Simulation summary

[DFT-LDA] perovskite CaTiO₃ with 1 Ga_Ti and 1 Ta_Ti substitutions in 8 formula units, lowest arrangement found, stress-free, space group P1, pseudocubic axes a ≤ b ≤ c (remark: not checked against measurements; the cell is polar, so this may be a frozen ferroelectric's response; includes local shifts around the defects): ionic polarization from formal charges = 1.4 μC/cm²
[DFT (PBEsol)] (001) superlattice composed of the perovskites SrTiO₃ and SrZrO₃, 3 and 1 cation planes in turn, stress-free, space group Pc, pseudocubic axes a ≤ b (remark: not checked against measurements; the cell is polar, so this may be a frozen ferroelectric's response; omits the quantum motion that keeps real SrTiO3 non-polar): ionic polarization from formal charges = 16.4 μC/cm²
[DFT (PBEsol)] (B, Ta) co-doped rutile TiO₂ with 1 B and 1 Ta on Ti sites in 16 formula units, lowest arrangement found, stress-free, space group P1, the ideal rutile cell's axes a ≤ b (remark: not checked against measurements; the rutile cell can't hold a distortion that may lower it; the cell is polar, so this may be a frozen ferroelectric's response; undoped rutile TiO2 comes out much too soft; includes local shifts around the defects): ionic polarization from formal charges = 14.6 μC/cm²